Compound; Symmetry; System; Theory; Calculated band gap Eg [eV]; expt.
yttrium sesquioxide; P42/mcm, no. 132; -; DFT-PBEsol; 0.52; Y2O3 (Ia-3): band gap = 5.8 eV
ordered Mg0.4Zn0.6S0.8Se0.2; R3m, no. 160; -; DFT-PBE; 1.64; -
wurtzite GaN; P63mc; +3% biaxial strain in the (0001) plane; GW (G0W0@PBE); 2.04; unstrained GaN (P63mc): band gap = 3.39 eV (bulk)
rock-salt sodium fluoride; -; +2% (001) biaxial strain, out-of-plane dimension fixed; DFT-PBEsol; 6.18; unstrained NaF (Fm-3m): band gap = 11.5 eV (approximate value)